compound; space group; system; method; result
Ga2AlBP4; P3m1; -; HSE06@PBE; calculated smallest direct gap 1.475 eV
Hf₃TaNb₂C₆; P3̄m1; +1.2% biaxial strain in the (11-20) plane; PET-MAD-S 1.6 (machine-learned potential); "energy relative to the unstrained cell 5.539 meV/atom; mean in-plane stress, positive in tension 6.126 GPa"